We ran ωB97M-V//ωB97X-D3(BJ) on the gas-phase dissociation MoCp(OMe)2 → Mo(OMe)2 + Cp (remark: not checked against measurements; a ground state's spin is unsure) and found that its bond strength (BDE, 0 K) is 3.64 eV. We ran PBE0-D3(BJ)//ωB97X-D3(BJ) on the gas-phase dissociation Si(CH2Ph)Cl3 → SiCl3 + CH2Ph (remark: not checked against measurements) and found that its bond strength (BDE, 0 K) is 3.30 eV. When NiPr(g) dissociating to CH<sub>3</sub>CHN(g) and CH<sub>3</sub>(g) (parent molecule: isopropylnitrene) is calculated with r2SCAN-D4//ωB97X-D3(BJ) (remark: not checked against measurements), the bond strength (BDE, 0 K) is 0.74 eV. We ran r2SCAN-D4//ωB97X-D3(BJ) on the gas-phase dissociation Zn(tBu)2 → Zn(tBu) + tBu (remark: not checked against measurements) and found that its bond strength (BDE, 0 K) is 2.08 eV. When the gas-phase dissociation RuCpH(CO) → RuCp(CO) + H is calculated with r2SCAN-D4//ωB97X-D3(BJ) (remark: not checked against measurements), the bond strength (BDE, 0 K) is 2.98 eV. When the gas-phase dissociation Cr(CO)2 → Cr(CO) + CO is calculated with CCSD(T)//ωB97X-D3(BJ) (remark: not checked against measurements), the bond strength (BDE, 0 K) is 0.57 eV. When the gas-phase dissociation CuHCl → CuCl + H is calculated with r2SCAN-D4//ωB97X-D3(BJ) (remark: not checked against measurements; the double hybrid and the other functionals disagree), the bond strength (BDE, 0 K) is 1.71 eV. When the gas-phase dissociation MoCl4(NEtMe) → MoCl3(NEtMe) + Cl is calculated with PBE0-D3(BJ)//ωB97X-D3(BJ) (remark: not checked against measurements), the bond strength (BDE, 0 K) is 2.34 eV.